Simulation summary

## Hf3CP2 [Immm]
HSE06 results
electronic DOS in a window of about ±0.2 eV centered on the Fermi energy: 0.281 states/eV per atom

## RuAu [P-3m1]
BEEF-vdW results
electronic DOS in a window of about ±0.2 eV centered on the Fermi energy: 0.848 states/eV per atom
Fermi-surface average of vF: 4.406 10⁵ m/s
directionally averaged bare plasma frequency: 5.806 eV
ωp (basal plane): 6.634 eV
Drude ħω_p (c-axis component): 3.618 eV
orientationally averaged ρλ figure of merit: 8.021 10⁻¹⁶ Ω m²

## VWIrPt [Pmmm], at the lattice parameters of VWIrNi
WC results
electronic DOS in a window of about ±0.2 eV centered on the Fermi energy: 0.496 states/eV per atom
Fermi-surface average of vF: 6.144 10⁵ m/s

## ScCuSn [P6_3mc]
MS2 results
electronic DOS in a window of about ±0.2 eV centered on the Fermi energy: 0.186 states/eV per atom

## MoOBr2I2 [C2/m], -0.75% (001) biaxial strain
LDA results
electronic DOS in a window of about ±0.2 eV centered on the Fermi energy: 0.279 states/eV per atom
strain energy: 1.570 meV per atom
mean in-plane stress σ∥ (positive = tensile): -1.278 GPa

## LaRu2Si2N [I4/mmm], -1.5% uniaxial strain along [110]
HSE12s results
electronic DOS in a window of about ±0.2 eV centered on the Fermi energy: 0.152 states/eV per atom
strain energy: 2.530 meV per atom
applied uniaxial stress (σ > 0 for tension): -3.413 GPa

## ordered NbSe0.75S0.25 [P-6m2], under an applied pressure of 10 GPa
vdW-DF-cx results
remark: doubtful: the average over energy may be far from the value at the Fermi level itself, and can even change the other way
electronic DOS in a window of about ±0.2 eV centered on the Fermi energy: 0.512 states/eV per atom

## Cu7Te [Fm-3m]
LDA results
electronic DOS in a window of about ±0.2 eV centered on the Fermi energy: 0.380 states/eV per atom